Simulation summary

Within r2SCAN+rVV10, the reaction Si-O + CH3OH → Si-OCH3 + H-O of one molecule with one Si-O bond in organosilicate glass (SiCOH) with CH3/Si = 2/3 (Si27C18O45H54 model) (at one 1.63 Å bond picked for a low transition state, with the attacked Si bonded to 4 O, and the leaving O to 2 Si at an angle of 134° to the bond, in the product) (remark: the glass is a bond-switching model) is found to have a d(Si–O) between the attacked and leaving atoms of 3.79 Å, a Si–O distance (attacked atom to the molecule's O) of 1.64 Å, an O(molecule)–H(transferred) distance of 1.73 Å and an interatomic distance between the departing O and the migrating H of 0.98 Å.